gas-phase reaction Ta(OMe)5 + H2O → Ta(OH)(OMe)4 + MeOH by ωB97M-V//PBE0-D3(BJ) (remark: not checked against measurements; the saddle lies below the separated products; the reactants first form a complex; the barrier from the reactants' complex may be much higher) => enthalpy of activation at 298 K (one step, relative to separated reactants) -20.8 kJ/mol, single-step Gibbs energy of the transition state relative to separated reactants at 298 K and 1 bar 29 kJ/mol, single-step Gibbs energy of the transition state relative to separated reactants at 500 K and 1 bar 63 kJ/mol, single-step Gibbs energy of the transition state relative to separated reactants at 700 K and 1 bar 97 kJ/mol
reaction Sc(cyclo[CCHCHCHCH])* → Sc* + cyclo[CCHCHCHCH]* on Al/Sc-terminated Al3Sc(111) precovered with 13.8 Al per nm², 1.16 nm² cell by RPBE//rev-vdW-DF2 (remark: DFT didn't follow the whole path) => E_a,rev (from separately adsorbed products) 0.36 eV, ΔΔE_TS (covered − clean, each vs. gas phase) 0.60 eV